Computed values

When the (010) face of Ru2Co3Ni2 intermetallic (Cm) (8.9 Å thick) is calculated with PBEsol (remark: doubtful), the γ_surf is 3.06 J/m^2.